| Compound | Case | Functional | Remark | Activation energy from the adsorbed state [eV] | Relative energy of the transition state (zero = separated reactants) [eV] | Reverse activation barrier with an intermediate as starting state [eV] | Overall barrier height, largest energy difference between any state and a later, higher one, counting desorption [eV] |
|---|---|---|---|---|---|---|---|
| α-cristobalite SiO2(101) terminated by 4.9 non-geminal single silanol groups per nm² | reaction O-WCl4* + H2O2 → O-WCl3(OOH)* + HCl (co-reactant's ligand exchange; following O-H* + WCl5 → O-WCl4* + HCl; the grafted W is bonded to one O and one OH of the surface), A = 1.63 nm² per surface cell | HSE06-D3(BJ)//r2SCAN+rVV10 | r2SCAN+rVV10 missed its lab check on barriers; a lower path may exist; the saddle may be that of another motion | 1.18 | -0.03 | 0.30 | 1.23 |